DFT results

| crystal | functional | result |
|---|---|---|
| TaVO5(100) with a ScSe(100) overlayer | r²SCAN+rVV10 | minimum interfacial distance 1.94 Å; interface dipole Δ -2.66 eV |
| BaB2Se6(001) with a MnPt(110) overlayer | r²SCAN+rVV10 | minimum interfacial distance 2.53 Å; interface dipole Δ -0.785 eV |
| InP(110) with a CuAu3(110) overlayer | r²SCAN+rVV10 | minimum interfacial distance 2.29 Å; interface dipole Δ 0.0491 eV |
| SnO(001) with a ZrH2(112) overlayer | r²SCAN+rVV10 | minimum interfacial distance 2.84 Å; interface dipole Δ -0.577 eV |
| AlSb(111)A with an Au(111) overlayer, fit 2 | r²SCAN+rVV10 | minimum interfacial distance 2.55 Å; interface dipole Δ 1.24 eV |
| tetragonal PbTiO3(100) with a TaNi2(112) overlayer | r²SCAN+rVV10 | minimum interfacial distance 1.96 Å; interface dipole Δ -0.267 eV |
| rhombohedral Al2O3(0001) with a Re(0001) overlayer | r²SCAN+rVV10 | minimum interfacial distance 2.47 Å; interface dipole Δ 1.94 eV |
| YCuO2(10-10) with a body-centered cubic W(110) overlayer | r²SCAN+rVV10 | minimum interfacial distance 2.09 Å; interface dipole Δ 1.50 eV |
| Te(10-10) with a Ni2Si(100) overlayer | r²SCAN+rVV10 | minimum interfacial distance 2.46 Å; interface dipole Δ -0.00129 eV |
| Si2CN4(100) with an InBi(001) overlayer | r²SCAN+rVV10 | minimum interfacial distance 2.52 Å; interface dipole Δ -0.655 eV |
| CaSe(100) with a TiGe2(001) overlayer | r²SCAN+rVV10 | minimum interfacial distance 2.70 Å; interface dipole Δ 1.14 eV |
| Bi2Se3(0001) with a Ti2InN(0001) overlayer, fit 2 | r²SCAN+rVV10 | minimum interfacial distance 2.48 Å; interface dipole Δ 0.0882 eV |
| LaYO3(100) with a LaPd3(110) overlayer | r²SCAN+rVV10 | minimum interfacial distance 2.18 Å; interface dipole Δ 0.526 eV |
| LaRhO3(100) with a Pt(110) overlayer | r²SCAN+rVV10 | minimum interfacial distance 1.96 Å; interface dipole Δ 0.858 eV |
| Ba2ZnAs2(010) with a TiN(100) overlayer | r²SCAN+rVV10 | minimum interfacial distance 2.98 Å; interface dipole Δ 0.718 eV |
| Mg3P2(110) with a body-centered cubic W(100) overlayer | r²SCAN+rVV10 | minimum interfacial distance 2.43 Å; interface dipole Δ 0.256 eV |
| AlGa3N4(010) [wurtzite (11-20)] with a Nb4AlC3(0001) overlayer | r²SCAN+rVV10 | minimum interfacial distance 2.16 Å; interface dipole Δ 0.566 eV |
| SrCuAs(10-10) with a TiAl(001) overlayer | r²SCAN+rVV10 | minimum interfacial distance 2.41 Å; interface dipole Δ 1.02 eV |
| BaB2Se6(001) with a Pb(100) overlayer | r²SCAN+rVV10 | minimum interfacial distance 3.40 Å; interface dipole Δ -0.283 eV |
| I4/mmm VNi3(101) on Pm-3m LaAlO3(110) | r²SCAN+rVV10 | minimum interfacial distance 1.92 Å; interface dipole Δ 1.09 eV |
| Im-3m Mo(100) on P42/nmc ZrO2(001), fit 2 | r²SCAN+rVV10 | minimum interfacial distance 2.03 Å; interface dipole Δ -0.560 eV |
| PbSe(100) with a Zr(10-11) overlayer | r²SCAN+rVV10 | minimum interfacial distance 2.63 Å; interface dipole Δ -0.539 eV |
| Si(100) with a Li3NbO4(100) overlayer | r²SCAN+rVV10 | minimum interfacial distance 1.70 Å; interface dipole Δ -1.85 eV |
| BaAu2P4(001) with a CaB2O4(101) overlayer | r²SCAN+rVV10 | minimum interfacial distance 1.76 Å |